the gas-phase ligand exchange BF3 + BCl3 → BClF2 + BCl2F; transition-state theory with Eckart tunneling on r2SCAN-D4//ωB97X-D3(BJ) (remark: not checked against measurements); log10 of the bimolecular rate constant in cm³/(molecule·s) at 100 °C (high-pressure limit) -22.5; log10 of the bimolecular rate constant in cm³/(molecule·s) at 200 °C (high-pressure limit) -20.8; log10 of the bimolecular rate constant in cm³/(molecule·s) at 300 °C (high-pressure limit) -19.6; log10 of the bimolecular rate constant in cm³/(molecule·s) at 400 °C (high-pressure limit) -18.7
the gas-phase oxidative addition Ru(PhEt) + H2O → RuH(PhEt)(OH), PhEt: ethylbenzene; transition-state theory with Eckart tunneling on r2SCAN-D4//ωB97X-D3(BJ) (ωB97X-V for some structures) (remark: the same calculation in ωB97M-V missed its lab check on rates; needs a change of spin, so may be far slower; may be far slower at low pressure); decadic logarithm of the infinite-pressure rate coefficient in cm³ s⁻¹ molecule⁻¹ for the singlet route at 100 °C -13.1; decadic logarithm of the infinite-pressure rate coefficient in cm³ s⁻¹ molecule⁻¹ for the singlet route at 200 °C -13.3; decadic logarithm of the infinite-pressure rate coefficient in cm³ s⁻¹ molecule⁻¹ for the singlet route at 300 °C -13.3; decadic logarithm of the infinite-pressure rate coefficient in cm³ s⁻¹ molecule⁻¹ for the singlet route at 400 °C -13.3
gas-phase reaction Ru(C2H5)Cp(CO)2 + cyclo[OSiH2OSiH2] → Ru(OSiH2OSiH2CH2CH3)Cp(CO)2, second reactant: a molecular model of a siloxane ring of two Si; surface modeled: silica; transition-state theory with Eckart tunneling on r2SCAN-D4//ωB97X-D3(BJ) (remark: not checked against measurements; part of the path wasn't followed, so the barrier may be higher); log10 of the bimolecular rate constant in cm³/(molecule·s) at 100 °C (high-pressure limit) -41.5; log10 of the bimolecular rate constant in cm³/(molecule·s) at 200 °C (high-pressure limit) -35.9; log10 of the bimolecular rate constant in cm³/(molecule·s) at 300 °C (high-pressure limit) -32.3; log10 of the bimolecular rate constant in cm³/(molecule·s) at 400 °C (high-pressure limit) -29.7
the gas-phase protolysis NbF5 + HI → NbF4I + HF; transition-state theory with Eckart tunneling on ωB97M-V//ωB97X-D3(BJ) (remark: this method missed its lab check on rates); log10 of the bimolecular rate constant in cm³/(molecule·s) at 100 °C (high-pressure limit) -19.8; log10 of the bimolecular rate constant in cm³/(molecule·s) at 200 °C (high-pressure limit) -18.3; log10 of the bimolecular rate constant in cm³/(molecule·s) at 300 °C (high-pressure limit) -17.3; log10 of the bimolecular rate constant in cm³/(molecule·s) at 400 °C (high-pressure limit) -16.6